DFT results

When In6P4SbAs (C222) is calculated with r2SCAN+D4 (remark: doubtful: it includes the strain energy of another functional's geometry), the ΔH_mix relative to In3P2As (I-4m2) and In3P2Sb (I-4m2) is 2.688 meV atom⁻¹.